clean a-InGaZnO4 slab, surface Zn atom (bonded to 3 O, and to N of the adsorbate; 1.5 Å below the adsorbate-free surface's top heavy atom) beside intact adsorbed Ti(NMe2)4, areal coverage of 0.86 per square nanometer / r2SCAN ΔSCF on r2SCAN+rVV10 geometries (remark: its lab check passed, but had no case like this; one small patch, and a learned potential made the glass; its calibration, in a metal, may not carry over; at best metastable, as a reacted form is lower) / core-level Zn 2p3/2 binding energy (from the vacuum level of the adsorbate-free surface, calibrated to one measured line): 1027.06 eV
dehydrated amorphous SiO2 with strained, exposed Si sites and 1.4 free OH/nm², C atom (in C6H18MoN3; bonded to 3 H and N; one of 6 alike) of reacted Mo(NMe2)4 (split into C6H18MoN3 (on O) and C2H6N (on Si)), areal coverage of 0.69 per square nanometer / PBEsol ΔSCF on r2SCAN+rVV10 geometries (remark: not checked against measurements; one small patch, and a learned potential made the glass; the surface is metastable, as it has a lower form; other products may be lower) / core-level C 1s binding-energy shift (relative to C bonded to 3 H and N in gaseous Mo(NMe2)4): -0.02 eV